| Formula | Space group | System | Theory | Result |
|---|---|---|---|---|
| PbHgSe2 | C2/m | - | PBEsol | formation energy -0.3 eV per atom |
| C3I3P3 | R-3c | at 3 GPa | r2SCAN+D3(BJ) | electron effective mass 0.52 electron masses |